{"compound": "β-Ga2O3", "space_group": "C2/m", "system": "magnesium-zinc pair (Mg_Ga–Zn_Ga), charge -1, spin 1/2, on the Ga site with 4 O at a mean 1.84 Å and the Ga site with 6 O at a mean 2.00 Å, about C1 symmetry, nucleus: Mg with 6 O at 2.01 to 2.14 Å, part of the defect, 2.07 Å from the atom with the most spin", "method": "DFT-HSE06", "remark": "the isotropic part lacks core polarization", "isotropic HFCC of magnesium-25 [MHz]": 2.20, "axial component b of the ²⁵Mg hyperfine tensor (A_∥ = A_iso + 2b) [MHz]": -0.28}